NaS2Zr(11-20) (R-3m, #166) (film 7.2 angstroms in thickness) was studied in optB88-vdW, where its work function equals 3.71 eV.
A (010)-oriented surface of Co2V2O7 (cobalt pyrovanadate) (C2/m, #12) (film 8.5 angstroms in thickness) was studied in DFT (PBEsol), where its surface energy equals 0.49 J/m².
A germanium-on-arsenic substitution (Ge(As)) (site 4 of 4) in As2BiS4 (P1, #1) (1/8 substitution) was studied in MS-PBEl (remark: doubtful: it includes the strain energy of another functional's geometry), where its substitution energy equals 0.61 eV.
Within SevenNet-0 (machine-learned potential), a carbon-on-boron substitution (C(B)) in B2Ba3Pt7 (C2/m, #12) (1/6 substitution) is found to have a substitution energy of 1.75 eV.
Within DFT (r2SCAN), a neutral native thallium interstitial (Tl(i)) in BiCl6Li2Tl (R-3, #148) (30-site supercell) is found to have a net spin moment of the cell of 1 μB and a largest spin moment on one atom of 0.381 μB.
A neutral tin antisite on the manganese site (Sn(Mn)) (site 1 of 2) in MgMn2O6Sn (R3, #146) (40-site supercell) was studied in DFT (LDA), where its net spin moment of the cell equals 29 μB and its largest spin moment on one atom equals 4.516 μB.
A germanium-on-gallium substitution (Ge(Ga)) in BGaP2 (Pmc21, #26) (1/8 substitution) was studied in hybrid DFT (HSE06), where its calculated widest gap near the Fermi level equals 0.368 eV and its calculated gap between filled and empty levels equals 0.000 eV.
A neutral Fe vacancy in LiTl2FeF6 (Fm-3m) (40-atom cell, from the pure elements) was studied in DFT (r2SCAN), where its formation energy equals 6.75 eV.